Simulation summary

| Compound | Symmetry | Theory | Volume [Å³ per atom] |
|---|---|---|---|
| TaMo₃ | No. 123 | PET-OMAD-S (machine-learned potential) | 15.8 |